DFT results

## amorphous In0.83Si0.1W0.07O1.655
r²SCAN+rVV10 results
remark: a learned potential made the glass
electronic contribution to the dielectric constant: 4.17
ε(0): 17.5